Within rev-vdW-DF2, AlH2(dmap) adsorbed on Al/Cu-terminated η2-CuAl(001) (axes b < c < a) (dmap: 1-dimethylamino-2-propoxide) is found to have a ΔZPE_ads of 0.07 eV, an adsorbate net charge from Bader charge analysis of -0.60 e, a ΔΦ_ads at an area of 1.23 nm² per adsorbate of -1.55 eV and a maximum harmonic vibrational wavenumber of the adsorbate of 3044 cm^-1.

Ti(CH3CH(CH3)O)4 adsorbed on Si/Ti-terminated Ti5Si3(0001) was studied in rev-vdW-DF2, where its ΔZPE_ads equals 0.05 eV, its adsorbate net charge from Bader charge analysis equals -0.74 e, its ΔΦ_ads at an area of 1.44 nm² per adsorbate equals -1.27 eV and its maximum harmonic vibrational wavenumber of the adsorbate equals 3037 cm^-1.

Rh(CH2CHCH2)(CO)2 on the (100) surface of rhodium was studied in rev-vdW-DF2, where its ΔZPE_ads equals -0.07 eV, its adsorbate net charge from Bader charge analysis equals -0.51 e, its ΔΦ_ads at an area of 1.16 nm² per adsorbate equals -0.25 eV and its maximum harmonic vibrational wavenumber of the adsorbate equals 3103 cm^-1.

SiF3I adsorbate on Mo5Si3(110), Si-terminated was studied in rev-vdW-DF2, where its ΔZPE_ads equals 0.01 eV, its adsorbate net charge from Bader charge analysis equals -0.02 e, its ΔΦ_ads at an area of 1.01 nm² per adsorbate equals -0.48 eV and its maximum harmonic vibrational wavenumber of the adsorbate equals 950 cm^-1.

Within rev-vdW-DF2, Hacac adsorbed on Co/Si-terminated CoSi2(110) (Hacac: acetylacetone (enol)) is found to have a ΔZPE_ads of -0.03 eV, an adsorbate net charge from Bader charge analysis of -2.25 e, a ΔΦ_ads at an area of 1.21 nm² per adsorbate of -0.59 eV and a maximum harmonic vibrational wavenumber of the adsorbate of 3012 cm^-1.

Within rev-vdW-DF2, AlClF2 adsorbate on NiAl(100), Al-terminated is found to have a ΔZPE_ads of 0.01 eV, an adsorbate net charge from Bader charge analysis of -1.23 e, a ΔΦ_ads at an area of 1.0 nm² per adsorbate of 0.73 eV and a maximum harmonic vibrational wavenumber of the adsorbate of 535 cm^-1.

Within rev-vdW-DF2, HCN adsorbate on Ni2Al3(10-11), Al-terminated is found to have a ΔZPE_ads of 0.06 eV, an adsorbate net charge from Bader charge analysis of -2.70 e, a ΔΦ_ads at an area of 1.21 nm² per adsorbate of 0.18 eV and a maximum harmonic vibrational wavenumber of the adsorbate of 2908 cm^-1.

Within rev-vdW-DF2, CH3CH(CH3)NCCH2 on the Ni/Si-terminated NiSi(010) surface (b < a < c setting) is found to have a ΔZPE_ads of 0.06 eV, an adsorbate net charge from Bader charge analysis of -1.40 e, a ΔΦ_ads at an area of 1.16 nm² per adsorbate of -0.70 eV and a maximum harmonic vibrational wavenumber of the adsorbate of 3109 cm^-1.